ISeTi (P2₁/m, #11) / r2SCAN+rVV10 / energy barrier for interlayer sliding 6.20 meV/Å² / sliding energy barrier (higher value if there are two interlayer gaps) 6.20 meV/Å²
orthorhombic PdS₂ / rev-vdW-DF2 / energy barrier for interlayer sliding 6.33 meV/Å² / sliding energy barrier (higher value if there are two interlayer gaps) 6.33 meV/Å²
Mg₂N₂Ti (P-3m1, #164) / r2SCAN+rVV10 / energy barrier for interlayer sliding 4.19 meV/Å² / sliding energy barrier (higher value if there are two interlayer gaps) 4.19 meV/Å²
MoS₈Ta₃ (P6₃/mmc, #194) / r2SCAN+rVV10 / energy barrier for interlayer sliding 1.98 meV/Å² / sliding energy barrier (higher value if there are two interlayer gaps) 1.98 meV/Å²
ScInS3 (Cmc21) / optB86b-vdW / energy barrier for interlayer sliding 3.62 meV/Å² / sliding energy barrier (higher value if there are two interlayer gaps) 3.62 meV/Å²
NbSSe (P-3m1, #164) / r2SCAN+rVV10 / energy barrier for interlayer sliding 1.85 meV/Å² / sliding energy barrier (higher value if there are two interlayer gaps) 2.78 meV/Å²
AsBi₂S₂ (C2/m, #12) / r2SCAN+D4 / energy barrier for interlayer sliding 6.77 meV/Å²
Mg₂P₂Se₆ (R-3, #148) / r2SCAN+rVV10 / energy barrier for interlayer sliding 1.37 meV/Å² / sliding energy barrier (higher value if there are two interlayer gaps) 1.37 meV/Å²